| Compound | Space group | Method | Ge-site field-gradient asymmetry parameter | Ge NQR frequency ν<sub>NQR</sub> (highest line) [MHz] |
|---|---|---|---|---|
| Sr<sub>4</sub>Pt<sub>3</sub>Ge | Pmm2, No. 25 | r²SCAN | 0.63 | 1.71 |